| crystal | space group | functional | me* [m_0] |
|---|---|---|---|
| AuLiH2S2 | Pm, #6 | PBEsol | 0.24 |
| Cu2CdI4 | I-42m, #121 | MS0 | 0.26 |
| CrSrLi2O4 | I-42m, #121 | PBEsol | 1.75 |
| Sn2ZrHfO8 | Pm, #6 | MS2 | 0.46 |